r²SCAN0 run on Br2I2Pt (C2/m, No. 12), Te at the Br position (Te(Br)), 1/10 substitution (remark: doubtful) finished: calculated largest eigenvalue gap in the neighborhood of the Fermi level = 1.164 eV, calculated electronic gap between occupied and empty levels = 1.164 eV
HSE06 run on MnNi2 (I4_1/amd, No. 141), (001) facet, 10.8 Å thick layer (remark: doubtful: it includes the strain energy of another functional's geometry) finished: surface energy per unit area = 1.36 J m⁻²
BEEF-vdW run on Al2B2Co3 (Cmmm, No. 65), (100) facet, 5.8 Å thick layer (remark: doubtful: it includes the strain energy of another functional's geometry) finished: surface energy per unit area = 2.77 J m⁻²
r2SCAN run on Ag4Ti (I4/m, No. 87), (100) facet, 6.4 Å thick layer finished: avg. NN distance r_NN = 2.815 angstrom, film thickness (nucleus to nucleus) = 5.718 angstrom, minimum atomic pair distance r_min = 2.799 angstrom
PBEsol run on AsNi5Zn2 (I4/mmm, No. 139), (100) facet, 3.6 Å thick layer finished: N(E) within ~0.2 eV of E_F = 1.087 states/eV per atom
PBEsol run on InLuO3 (Cmcm) finished: volume per atom = 12.0 Å3/atom
HSE06+D3(BJ) run on Hf3S4Te2 (P3m1, No. 156) finished: N(E) within ~0.4 eV of E_F = 0.142 states/eV per atom
PBEsol run on Pt4NiCu11 (Fmmm), neutral Cu vacancy (site 3 of 5), 32-atom cell, from the pure elements finished: defect formation enthalpy ΔH_f = 1.40 eV
EAM (force field) run on NiZr3 (Cmcm, No. 63) (remark: doubtful: it relaxed to a cell whose proportions differ from the given one's by over 8%) finished: B_0 = 112 GPa
r2SCAN run on BaPd2Sb2 (P4/nmm, No. 129), (100) facet, 4.7 Å thick layer finished: avg. NN distance r_NN = 2.734 angstrom, film thickness (nucleus to nucleus) = 2.926 angstrom, minimum atomic pair distance r_min = 2.627 angstrom
r2SCAN run on SrAu2Cu (R-3m), (10-10) surface, 10.2 Å film finished: surface energy per unit area = 0.98 J m⁻²
TASK run on Al2CaRh2 (P4/nmm, No. 129), (100) facet, 6.4 Å thick layer finished: N(E) within ~0.2 eV of E_F = 0.395 states/eV per atom